DFT results

Formula; Symmetry; Theory; Colour CIELAB (L*); Colour CIELAB (a*); Colour CIELAB (b*); Colour CIELAB (C*)
orthorhombic In5PdNiSr; #44; r2SCAN; 82; -1; 4; 4
tetragonal ZnV4; #139; r2SCAN; 79; 0.00; 4; 4
orthorhombic Ir3Ta2Ti; #65; r2SCAN; 77; -1; -5; 5
tetragonal PdZrMgSc; #99; r2SCAN; 81; 3; 0.00; 3
orthorhombic Ga2NiY; #65; r2SCAN; 75; 2; 11; 11
orthorhombic SrSeBr; #64; r²SCAN+rVV10; 66; -1; 3; 3
tetragonal Al4Cu3NiY2; #115; r2SCAN; 76; 10; 10; 14
orthorhombic Pd3ZrGe2; #26; r2SCAN; 74; 0.00; -1; 1